| compound | symmetry | system | functional | remark | result |
|---|---|---|---|---|---|
| monoclinic (P21/c) HfO2 with Pr on 6.25% of the cation sites and compensating vacancies on 1.56% of the O sites | - | stress-free, one quasi-random Hf30Pr2O63 cell | hybrid DFT (HSE06) | not checked against measurements | ε$_{∞}$ (mean) 4.24 |
| aluminum nitride | - | point defect Cl$_\text{N}$, charge 0, atom: N with 5 Al at 1.96 to 2.06 Å, 4.2 Å from the defect | r2SCAN ΔSCF | such values missed their lab check | ΔBE(N 1s) vs. defect-free bulk 0.84 eV; initial-state N 1s binding-energy shift with respect to the pristine crystal 0.97 eV; final-state relaxation contribution to the N 1s BE shift from the perfect-lattice value -0.13 eV |
| gaseous ScHCl2 | - | - | PBE0-D3(BJ) | - | dipole moment 0.28 D; HOMO eigenvalue -8.31 eV; calculated energy difference between the LUMO and the HOMO 5.36 eV; E$_{ZPE}$ 19.1 kJ/mol; S° at T = 298 K 310 J/(mol K); harmonic IR peak position of the most intense band 1628 1/cm |
| monoclinic hafnium oxide | - | Al$_\text{Hf}$-Si$_\text{Hf}$ associate, charge -1, atom: Al with 6 O at 1.85 to 2.01 Å, part of the defect | PBEsol ΔSCF on r2SCAN geometries | such values missed their lab check, which had only other elements | Al 2p core-level shift with respect to Al_Hf in the -1 charge state -0.18 eV |
| a-In-Ga-O (cation ratio In:Ga = 1:2) | - | In atom (with a share of the trapped electrons; neighbours O at 2.21, 2.28, 2.32 and 2.48 Å; nearest metal Ga at 2.95 Å; 1.77 Å from the defect) at an O vacancy (charge 0; the missing O was bonded to 2 In and 2 Ga; nearest metals Ga at 1.8 Å, In at 1.8 Å, Ga at 2.2 Å, In at 2.8 Å and Ga at 3.5 Å) | LAK on r2SCAN geometries | such values missed their lab check, which had only other elements; a learned potential made the glass; includes a lasting rearrangement of the glass; the sign means little, as η is near 1 | indium-115 quadrupolar coupling C_Q -113 MHz; EFG asymmetry parameter η 0.76 |
| wurtzite AlN alloyed with Zn and Zr at 16.7% and 16.7% of the cation sites, respectively | - | (0001)-oriented film at +1% biaxial strain, single Al$_{32}$Zn$_{8}$Zr$_{8}$N$_{48}$ special quasirandom structure, monodomain | DFT (LDA) | not checked against measurements | piezoelectric stress coefficient e$_{33}$ 2.65 C m⁻²; piezoelectric stress coefficient e$_{31}$ -0.71 C m⁻²; piezoelectric stress coefficient e$_{15}$ -0.29 C m⁻²; e31,f piezoelectric coefficient of a substrate-clamped film -2.17 C m⁻² |
| silanol-terminated SiO$_{2}$ (α-cristobalite, (101) face) with 4.9 single ≡Si–OH sites per nm² | - | O atom (in CH4InO; bonded to H and In; accepting an H bond from O) of the adsorbed product of the step O-InMe2* + H2O → O-InMe(OH)* + CH4 (earlier: InMe3 binds at O-H and loses Me as CH4), surface concentration Γ = 0.61 nm⁻² | HSE06 ΔSCF on r2SCAN+rVV10 geometries | its lab check passed, but had no case like this; the product may have lower forms | O 1s core ionization energy (relative to the vacuum level of the surface with no adsorbate, calibrated using one experimental peak) 537.34 eV; oxygen 1s core-electron binding energy shift (ΔCEBE) from the same level in the substrate -0.61 eV |
| H/Cu(111) with 27.3 H atoms nm⁻² adsorbed on the originally clean surface | - | reaction H(g) → H(surface), A = 0.66 nm² per surface cell | r2SCAN+rVV10 | this method missed its lab check; a rebuilt layer, which a real surface needn't reach | mean differential reaction energy over the range from zero to this coverage -2.37 eV |
| cubic titanium nitride | Fm$\bar{3}$m, #225 | point defect Cl$_\text{i}$, competing low-energy geometry, Cl_N plus the kicked-out N in an off-lattice position, Cl coordination: 6 Ti + 10 N, d(Cl–nearest ideal N site) = 0.13 Å | DFT (r2SCAN) | - | net Bader charge of chlorine -0.87 e; Cl Bader volume 15.5 Å3 |
| GaF$_{3}$(01$\bar{1}$2) surface at its five-coordinated site | - | reaction Ga* + 3 F* + CH3OH(g) → Ga vacancy + GaF2(OCH3)(g) + HF(g) at a top Ga atom (originally bonded to 5 F), A = 2.01 nm² per surface cell | RPBE//r2SCAN+rVV10 | r2SCAN+rVV10 missed its lab check on which materials etch | energy of the overall reaction per atom removed 2.53 eV |
| gaseous TiCl4(AsH3) | - | name: (arsine)tetrachlorotitanium | r2SCAN-D4//ωB97X-D3(BJ) | not checked against measurements | vertical ionization energy 9.65 eV; IE_ad 9.14 eV; E(neutral) − E(anion) with both at the neutral equilibrium geometry 1.94 eV; EA (adiabatic) 2.45 eV; vertical detachment energy (VDE) of the anion 2.71 eV |
| clean Si(001)-(2×1) with one subsurface As atom just below the reaction site | - | reaction SiH2Cl2(g) → SiHCl2* + H* (dissociative adsorption) at the two atoms of one dimer (bare Si and bare Si), lateral cell area of 2.36 nm² | transition-state theory on rev-vdW-DF2//r2SCAN+rVV10 | r2SCAN+rVV10 missed its lab check on barriers | log10(k/s⁻¹) from the adsorbed state at 800 °C 10.7 |
| an adatom of Fe on free-standing monolayer 2H-WSe2 | - | - | rev-vdW-DF2 | such values missed their lab check | E(0/+) - E$_{VBM}$ 0.36 eV; E$_{CBM}$ - E(0/+) 1.24 eV; ε(+1/0) vs. vacuum -4.95 eV; E(-/0) - E$_{VBM}$ 1.80 eV; E$_{CBM}$ - E(-/0) -0.20 eV; ε(0/-1) vs. vacuum -3.51 eV |
| Si(110) with a monolayer of H (one on each outermost Si atom) | - | etch step (*Si)(*SiH)2SiH + HF(g) → (*Si)(*SiH)2SiF + H2(g) (HF replacing H), 1.25 nm² slab model | r2SCAN+rVV10 | - | ZPE(TS) − ZPE(adsorbed reactant) -0.07 eV; ΔE$_{ZPE}$ of the transition state vs. separated reactants -0.03 eV; ZPE(adsorbed reactant state) − ZPE(separated reactants) 0.03 eV; ZPE correction to the reaction energy (separated reactants → separated products) -0.12 eV |
| an isolated pair of neutral Sr and Xe atoms | - | lowest electronic state found, classical scattering by the repulsive part of the potential, Sr striking Xe at rest, by laboratory energy | scalar-relativistic r2SCAN | not checked against measurements | nuclear stopping cross-section S$_{n}$(E) at E = 167 eV 497 eV Å²; nuclear stopping cross-section S$_{n}$(E) at E = 500 eV 874 eV Å²; nuclear stopping cross-section S$_{n}$(E) at E = 1667 eV 1530 eV Å²; nuclear stopping cross-section S$_{n}$(E) at E = 5002 eV 2420 eV Å² |
| a shorted capacitor of polar (Pca21) HfO2 (001) between Nb-ended NbN(111) electrodes | - | 8 cation planes thick, rock-salt NbN strained to fit the film, abrupt single-domain model, polarization counted from cubic fluorite, at the interface that the polarization points away from | r2SCAN+rVV10 | not checked against measurements | area-normalised count of contacts from film oxygen to electrode niobium 22.9 per nm²; minimum distance between O in the film and Nb in the electrode 2.11 angstrom; mean separation of film O and electrode Nb atoms in contact across the interface 2.19 angstrom; area-normalised count of contacts from film hafnium to electrode niobium 24.2 per nm²; minimum distance between Hf in the film and Nb in the electrode 2.99 angstrom; mean separation of film Hf and electrode Nb atoms in contact across the interface 3.45 angstrom |